Calculated properties

[DFT-r2SCAN] LuNi2Si2 (I4/mmm): atomic volume = 14.3 A^3/atom